With DFT (r2SCAN), we obtain for orthorhombic PdNiGe₂ in Pmn2₁ (2/2 superlattice) an electronic DOS in a window of about ±0.4 eV centered on the Fermi energy of 0.310 states/eV per atom.
Calculations on tetragonal Ba₂F₂IBr in P4mm (1/1 superlattice) with DFT (PBE) yield a calculated bandgap energy of 4.3 eV.
Calculations on cubic Ta₂Co in Fm-3m with DFT (PBEsol) yield an electronic DOS in a window of about ±0.4 eV centered on the Fermi energy of 1.155 states/eV per atom, a spin polarisation near the Fermi level of 11.57 % and a maximum local spin moment of 0.534 μB.
With DFT (PBE), we obtain for cubic CuLi₂Ge in F-43m a volume per atom of 13 Å^3/atom.
Calculations on orthorhombic Mo₄WTa in Cmmm (1/1 superlattice) with DFT (r2SCAN) yield a volume per atom of 16 Å^3/atom.
With PET-OMat-S (machine-learned potential), we obtain for CuPt-ordered Ga₂SbAs a volume per atom of 27 Å^3/atom.
Calculations on chalcopyrite silver indium diselenide with DFT (r2SCAN) yield an electron band mass of 0.06 m₀.
With SCAN, we obtain for tetragonal Ca₂TeSe in P4/mmm (1/1 superlattice) (remark: doubtful) an electron band mass of 0.36 m₀.